DFT results

Task: estimate the r2SCAN+rVV10 result for a surface O atom (bonded to Mo of the adsorbate; accepting an H bond from O; 1.6 Å above the adsorbate-free surface's top heavy atom) beside reacted MoF6 (turned into F6MoO (with O from the slab, on Ga)) on (0001) face of GaN with three quarters of its outermost gallium atoms bound to OH and the remainder to H2O (coverage 0.95 per nm²) (remark: the slab has an unscreened polarization field; the surface is metastable, as it has a lower form; other products may be lower).
Answer: length of the O-Mo bond to the adsorbed species 1.67 Å and r(H···A) as hydrogen-bond acceptor from O–H 1.83 Å

Q: What does r2SCAN+rVV10 give for a surface O atom (bonded to Mo of the adsorbate; 0.1 Å above the adsorbate-free surface's top heavy atom) beside intact adsorbed MoF6 on clean β-Ga2O3(010) surface (coverage 0.73 per nm²) (remark: the surface is metastable, as it has a lower form; partly dissociated, with a bond stretched by over 18%; at best metastable, as a reacted form is lower; a bond of the surface opens)?
A: The length of the O-Mo bond to the adsorbed species is 1.73 Å.